First-principles data

When BiGeTaO6 [C2] is calculated with r²SCAN+rVV10, the total magnetic moment per atom is 0.00 μB per atom.